DFT results

## polar dissociation of an isolated GaHBr molecule to GaH⁺ and Br⁻ by electron impact
r²SCAN-D4//ωB97X-D3(BJ) results
remark: not checked against measurements
0 K thermochemical threshold energy: 7.67 eV

## amorphous InGaO_x (In/Ga = 1/1), Ga atom (bonded to 5 O at 1.88 to 2.04 Å) (the higher in coupling of 2 such), quenched structure 3, no defects
r²SCAN results
remark: such values missed their lab check; a learned potential made the glass
C_Q(⁷¹Ga): 14.4 MHz
asymmetry parameter of the nuclear quadrupole interaction: 0.57

## W-substituted In$_2$O$_3$ (Ia-3, 6.25% of the In sublattice, dopant concentration 1.9×10²¹ cm⁻³), r2SCAN cell dimensions of the dopant-free crystal, periodic neutral dopants on 6-coordinate sites with O ligands, local point group 2, spin-orbit effects excluded
r²SCAN results
remark: not checked against measurements; another form is close in energy, and other methods may prefer it
band velocity at the Fermi surface normalized to the undoped band's (corrected for the dopant array's band folding): 0.90
spectral weight of the unfolded band at the Fermi surface: 84 %
proportion of the band's wavefunction weight on W sites at E = E$_F$: 9.4 %
percentage contribution of the replaced atom to the undoped band at the Fermi level: 3.4 %

## gaseous Rh(chd), name: (1,3-cyclohexadiene)rhodium
binary-encounter-Bethe (BEB) theory on Hartree-Fock orbitals with an ωB97M-V threshold results
remark: not checked against measurements; Hartree-Fock's electronic state may differ from DFT's
maximum total EI cross section: 20.8 Å²
electron energy at which the ionization cross section peaks: 74 eV

## gas-phase reaction W((CH3)3CN)2(N(CH3)2)2 → WH((CH3)3CN)2(N(CH3)2) + CH3NCH2
rev-vdW-DF2//PBE0-D3(BJ) results
remark: the same calculation in ωB97M-V missed its lab check on main-group barriers
activation enthalpy at 298 K (one step): 189.9 kJ mol⁻¹

## w-Al$_{0.67}$Sc$_{0.33}$N(0001) capacitor (Al(001) electrodes, shorted, V = 0), thickness 8 cation planes, cation-ordered alloy (zigzag chains of the less abundant cation), fcc-Al strained in plane to the ferroelectric, atomically sharp interfaces, monodomain
PBEsol on r²SCAN+rVV10 geometries results
remark: the same calculation in r2SCAN+rVV10 missed its lab check; an electrode reconstructed; includes any change in the interface's bonding
n-type SBH difference between polarization states (away from minus toward the electrode): -0.55 eV

## hafnon (HfSiO$_4$), $\mathrm{V_{Si}}$, total magnetic moment 2 μB for q = 0 and 1 μB for q = -1
HISS results
remark: the same atoms are lower as another defect; such values missed their lab check
Franck–Condon relaxation energy in charge state 0 after a vertical transition from charge state -1: 1.53 eV
Huang–Rhys factor for lattice relaxation after the charge-state change -1 → 0, evaluated in charge state 0: 45
effective phonon frequency ħΩ for charge state 0 in the 0/-1 configuration coordinate diagram: 29 meV
Franck–Condon relaxation energy in charge state -1 after a vertical transition from charge state 0: 1.77 eV
Huang–Rhys factor for lattice relaxation after the charge-state change 0 → -1, evaluated in charge state -1: 44
effective phonon frequency ħΩ for charge state -1 in the 0/-1 configuration coordinate diagram: 36 meV

## rutile-based superlattice of TiO$_2$ and SnO$_2$ layered parallel to the (100) plane, 2 and 2 cation planes in turn, stress-free, space group Pc, the ideal rutile cell's axes, single domain at 0 K and fixed strain
r²SCAN+rVV10 with PBEsol's Born charges and ε∞ results
remark: this method missed its lab check; the cell is polar, so this may be a frozen ferroelectric's response; undoped rutile TiO2 comes out much too soft
lowest principal value of the static dielectric constant κ: 20.8
intermediate principal component of the diagonalized static dielectric tensor: 30.9
highest principal value of the static permittivity tensor: 52.5

## low-density a-InGaZnO$_4$ (ρ = 4.75 g/cm³), O atom (bonded to 1 In, 1 Ga and 1 Zn; to 1 Ga and 2 Zn without the defect; 3.01 Å from the defect) at interstitial H (charge -1; as H on metal; nearest metals Zn at 1.6 Å, Zn at 1.7 Å, Ga at 3.7 Å, In at 3.8 Å and Zn at 3.9 Å)
r²SCAN results
remark: not checked against measurements; a learned potential made the glass; usually not the lowest form at this charge; includes a lasting rearrangement of the glass; without the cell's charged background, about 0.2 eV higher per unit of positive charge; with the core hole its sign may differ
initial-state oxygen 1s core-electron binding energy minus its mean value in the film without defects: -0.64 eV
defect-induced initial-state shift in the O 1s binding energy of the same atom: 0.02 eV

## a free-standing (111) film of 5 cation layers cut from monoclinic (P21/c) Hf0.5Zr0.5O2, Hf and Zr in alternate planes, with 2 H2O taken up on each face per 49 Å² cell
PBEsol on r²SCAN+rVV10 geometries results
remark: not checked against measurements; sensitive to the arrangement of H
magnitude of the vacuum potential step across the slab: 0.04 eV

## Mo(110) with a terrace Cl coverage of 0.9 nm⁻², etch step *MoO2 + *Cl → MoO2Cl(g) (the Mo is an adatom, and takes Cl from the terrace), 1.12 nm² slab cell
RPBE//r²SCAN+rVV10 results
remark: not checked against measurements; the open-shell product is less sure
ΔE$_r$ for forming the separated products: 4.17 eV
desorption energy (E$_{des}$) of the gas-phase product: 3.44 eV
energy cost of releasing the gaseous product from its lowest adsorbed form found: 3.75 eV

## isolated neutral Ar–Ta atom pair, lowest-energy electronic solution found, head-on encounter, energy as E$_{CM}$
scalar-relativistic LDA results
remark: not checked against measurements; lacks spin-orbit coupling, which matters here
distance of closest approach at 1 eV: 2.101 Å
distance of closest approach at 3 eV: 1.894 Å
distance of closest approach at 10 eV: 1.631 Å
distance of closest approach at 30 eV: 1.368 Å
distance of closest approach at 100 eV: 1.075 Å

## NH$_2$/NH-terminated amorphous Si$_3$N$_4$ (4.3 NH$_2$/nm², 4.3 NH/nm²), reaction N-H* + HfCp(NMe2)3 → N-Hf(C5H5)(NMe2)2* + HNMe2 (HfCp(NMe2)3 = (cyclopentadienyl)tris(dimethylamido)hafnium) at a full inhibitor layer of acetic acid (bound by AcOH + NH2* → C2H3O2* + NH3; 4.3 per nm²), less one molecule per cell,, in-plane cell area 1.16 nm²
HSE06-D3(BJ)//r²SCAN+rVV10 results
remark: not checked against measurements; its edge-sharing tetrahedra may be unusually reactive; one patch of a glass that a learned potential made; the slab has a lower form
ΔE$_{TS}$ (vs. separated reactants): 0.58 eV
transition-state energy relative to the adsorbed state: 1.50 eV
ΔE$_{TS}$ = E$_{TS}$(with inhibitor) − E$_{TS}$(without inhibitor), best site on each surface: 1.18 eV
reaction energy to the adsorbed products, relative to the separated reactants: -0.05 eV
ΔE, separated reactants → separated products: -0.97 eV

## NbN (Fm$\bar{3}$m), (111)[11$\bar{2}$] shear loading, all other σ$_{ij}$ = 0
PBEsol results
remark: in r2SCAN the structure is unstable, or nearly so, even before it's strained
Cauchy shear stress at 1.4% shear strain: 2.02 GPa
Cauchy shear stress at 3.5% shear strain: 5.32 GPa
Cauchy shear stress at 7% shear strain: 10.1 GPa
Cauchy shear stress at 8.8% shear strain: 12.1 GPa
Cauchy shear stress at 9.6% shear strain: 12.6 GPa
Cauchy shear stress at 10.5% shear strain: 12.7 GPa

## gas-phase dissociative electron attachment e⁻ + SiH3(CH2Ph) → SiH2(CH2Ph)⁻ + H
PBE0-D3(BJ)//ωB97X-D3(BJ) results
remark: not checked against measurements
0 K thermochemical threshold energy: 2.31 eV

## bare Cu(111) slab, reaction HfCp(NMe2)3 → C11H22HfN3* + H* (by C-H scission; HfCp(NMe2)3 = (cyclopentadienyl)tris(dimethylamido)hafnium) at a full inhibitor layer of 2,2,6,6-tetramethyl-3,5-heptanedione (enol) (bound by Hthd → C11H19O2* + ½ H2; 1.3 per nm²), less one molecule per cell,, in-plane cell area 1.48 nm²
r²SCAN+rVV10 results
remark: the inhibitors move aside, over an unknown barrier
TS bond length of the reacting C–H pair: 1.84 Å
TS bond length of the reacting H–Cu pair: 1.75 Å
TS bond length of the reacting C–Cu pair: 3.03 Å

## M-phase (P21/c) HfO$_2$ ($\bar{1}$01) film with 8 layers of metal ions and vacuum on both sides, 35 Å² surface cell, 1 × (one O swapped for 2 F) on each of the top and bottom faces
PBEsol on r²SCAN+rVV10 geometries results
remark: not checked against measurements
E$_{surf}$ (mean of both faces, relative to the crystal and free HF and H2O at 0 K): 0.28 J/m^2
energy with respect to the bulk monoclinic (P21/c) phase and isolated HF and H$_2$O molecules at 0 K: 77.0 meV per cation
ΔE$_{rxn}$ per O exchanged for 2 F (clean-slab reference, HF consumed, H$_2$O formed, negative if favored): -2.622 eV
magnitude of the vacuum potential step across the slab: 0.00 eV

## cleavage of the Si-O bond in the hydrogen silsesquioxane model cluster SiH(OH)$_2$-OSiH$_3$ by aqueous OH⁻, associative pathway, 3 additional explicit waters, etchant concentration 1 mol/L
ωB97M-V/SMD//B3LYP-D4 results
remark: this method missed its lab check; the change with temperature is unreliable
maximum Gibbs energy rise from the reactants or any minimum to a later transition state at 80 °C: 52.1 kJ mol⁻¹
log10(k$_{Eyring}$/s⁻¹) per bond at 80 °C with 1 mol/L etchant: 5.2

## the gas-phase dissociative electron attachment e⁻ + FeO → Fe⁻ + O
CCSD(T)//ωB97X-D3(BJ) results
remark: not checked against measurements; some of this molecule's thresholds have a large triples correction
0 K thermochemical threshold energy: 4.14 eV

## La-doped tetragonal (P42/nmc) HfO$_2$ with La on 6.25% of cation sites and compensating vacancies on 1.56% of O sites, in-plane lattice fixed to the polar phase's (111) plane at 0% biaxial strain, most stable orientation of this phase, one Hf$_{30}$La$_2$O$_{63}$ special quasirandom structure
r²SCAN+rVV10 results
remark: the tetragonal cell is distorted, and is tetragonal only on average
density (ρ): 10.205 g/cm³
effective polar-mode frequency: 239 cm^-1

## gaseous Zr(NH2)2(NMe2)2, name: diamidobis(dimethylamido)zirconium
PBE0-D3(BJ)//ωB97X-D3(BJ) results
remark: not checked against measurements
VIE: 7.45 eV
IP_ad: 6.74 eV

## F occupying the oxygen site in a-In$_2$O$_3$, O site, first-shell In at 2.06, 2.13, 2.21 and 2.44 Å in the undefected cell
HSE06 results
remark: a learned potential made the glass; not checked against measurements; one site in one model; the ion has left its site, so it's more like an interstitial near a neutral vacancy; includes a lasting rearrangement of the glass
transition level (−1/+1) below E$_c$: -1.35 eV

## gaseous SiCl2(PMe3)⁺, doublet, cation of: dichloro(trimethylphosphine)silicon
ωB97X-D3(BJ) results
distance from the silicon centre to a ligand chlorine atom: 2.020 Å
interatomic distance d(Si-P): 2.271 Å
bond angle ∠(Cl–Si–Cl): 113 degrees
Cl–Si–P angle: 104 degrees

## oxygen vacancy in amorphous In–Ga–Zn–O (In:Ga:Zn = 5:1:3), structure 6, 168 atoms per cell, E$_F$ = E$_C$, μ = ½E(O$_2$)
r²SCAN results
remark: a learned potential made the glass; not checked against measurements
E$_{form}$,min + E$_{mig}$ (long-range), charge +2: 2.51 eV